Crystal & Space group & Case & Theory & Remark & Result \\
\hline
Cu monomer on Co(0001) with a quarter of the first-layer atoms replaced by Ti & - & - & transition-state theory on RPBE & not checked against measurements; the added element's arrangement is assumed & rate constant k_hop(25 °C) per path, easiest direction 86000 s⁻¹; rate constant k_hop(100 °C) per path, easiest direction 2.8e+06 s⁻¹; rate constant k_hop(250 °C) per path, easiest direction 1.5e+08 s⁻¹; rate constant k_hop(400 °C) per path, easiest direction 1.3e+09 s⁻¹ \\
the gas-phase reaction VCl2 → VCl + Cl & - & - & a collision-limit estimate on ωB97M-V//PBE0-D3(BJ) & not checked against measurements & log10 k_∞ (s⁻¹), upper bound, 200 °C -34.0; log10 k_∞ (s⁻¹), upper bound, 300 °C -25.1; log10 k_∞ (s⁻¹), upper bound, 400 °C -18.8 \\
AlH3(N(CH3)3) adsorbed on Al-terminated θ-CuAl2(001) precovered with 15.7 Al per nm² & - & 1.46 nm² cell & rev-vdW-DF2 & - & q_Bader(ads) -0.45 e; change in surface work function after adsorption -0.95 eV; ω_max of the adsorbate (harmonic) 3046 1/cm \\
a 4-layer stack of MoS2 in AbA BcB CbC BcB stacking & - & sites lettered from the bottom, anions in capitals & optB86b-vdW & not checked against measurements & V_2 − V_1 (mean electrostatic potential at each layer's atoms, layers numbered from the bottom) -50.1 mV; V_3 − V_2 (mean electrostatic potential at each layer's atoms, layers numbered from the bottom) -1.5 mV; V_4 − V_3 (mean electrostatic potential at each layer's atoms, layers numbered from the bottom) -7.7 mV \\
the gas-phase dissociative electron attachment e⁻ + AcOEt → OEt⁻ + CH3CO & - & parent molecule: ethyl acetate & PBE0-D3(BJ)//ωB97X-D3(BJ) & not checked against measurements & thermochemical threshold E_th(0 K) 2.61 eV \\
reduced-density amorphous InGaZnO4 (ρ = 4.75 g cm⁻³) & - & In atom (bonded to 6 O at 2.09 to 2.41 Å), quenched structure 6, no defects & r2SCAN meta-GGA & such values missed their lab check, which had only other elements; a learned potential made the glass & indium-115 quadrupolar coupling C_Q 242 MHz; EFG asymmetry parameter η 0.89 \\
Y(H3SiO4)(H2O)7²⁺ (aq) & - & dodecahedral, singlet, ligand bound by 1 O, protonated at O ×3; ligand, in any protonation state: silicate & ωB97M-V/SMD//B3LYP-D4 with no outer waters & - & partial charge on Y from IAO population analysis 1.44 e; total IAO charge on coordinated H3SiO4 -0.53 e; IAO charge per coordinated H2O (avg.) 0.16 e; partial charge on the most positive H atom from intrinsic atomic orbital analysis 0.434 e \\
an isolated pair of neutral Ca and Ga atoms & - & lowest electronic state found, positive if the Ga end is positive & scalar-relativistic r2SCAN & - & dipole moment at R = 1.1 Å -6.87 D; dipole moment at R = 1.2 Å -7.00 D; dipole moment at R = 1.3 Å -7.11 D; dipole moment at R = 1.4 Å -7.22 D; dipole moment at R = 1.5 Å -7.33 D; dipole moment at R = 1.6 Å -7.45 D \\
P42/nmc-phase Hf0.5Zr0.5O2 whose cation sites are 12.5% Y and whose O sites are 3.12% vacant, the vacancies compensating the dopant & - & +2% biaxial strain relative to the polar phase's (001) plane, lowest-energy orientation for this phase, one Hf14Zr14Y4O62 SQS cell & r2SCAN+rVV10 & this method missed its lab check; the tetragonal cell is distorted, and is tetragonal only on average & mean static dielectric constant at fixed strain 30.0; static ε^S_33 in the film frame, with the fourfold axis in the film plane 32.4; smallest principal component of the clamped static dielectric tensor 23.4; ε_2^S (static, ε_1^S ≤ ε_2^S ≤ ε_3^S, principal values) 31.6; greatest principal value of the static relative permittivity tensor at zero strain change 34.8 \\
Cu & Fm-3m & Ru on Cu's site & DFT (PBEsol) & this method missed its lab check & elastic dipole P, with P_ij = P δ_ij (positive for expansion of the host) 3.1 eV \\
clean W(110) surface & - & reaction C5H13O2Si* → C3H7* + C2H6O2Si* at a full inhibitor layer of trimethoxy(propyl)silane (bound by Si(nPr)(OMe)3 → SiC5H13O2* + CH2O* + ½ H2; 2.0 per nm²), in-plane cell area 1.48 nm² & transition-state theory on optB88-vdW//r2SCAN+rVV10 & r2SCAN+rVV10 missed its lab check on layers' densities and losses; an unconfirmed saddle; with estimated vibrations & E_a(forward, 250 °C) in the Arrhenius rate law 1.37 eV; log10 of the forward rate coefficient in s⁻¹ at 250 °C 0.3; base-10 logarithm of the per-site forward rate in s⁻¹ at 250 °C, assuming no reverse reaction 0.3 \\
gaseous PH2(OtBu) & - & - & PBE0-D3(BJ) & - & P-H bond length (central atom to ligand) 1.430 Å; P-O bond length (central atom to ligand) 1.629 Å; q_IAO of the central P 0.49 e; q_Bader(P), central atom 1.83 e \\